{"compound": "monoclinic hafnium dioxide", "space_group": "P21/c, monoclinic", "system": "Cu_i-Sr_Hf complex, charge +2, spin 1/2, about C1 symmetry, nucleus: Sr with 7 O at 2.28 to 2.53 Å, part of the defect, 2.37 Å from the atom with the most spin", "method": "HSE06", "⁸⁷Sr QCC (eQV_zz/h) [MHz]": -85.3, "EFG asymmetry parameter η": 0.83, "net spin within the atom's Voronoi cell [electrons]": 0.019, "s-projected spin magnetization within the atom's PAW sphere [electrons]": 0.007, "PAW-sphere p spin population of the atom [electrons]": 0.011, "d-orbital spin population in the atom's PAW sphere [electrons]": 0.011}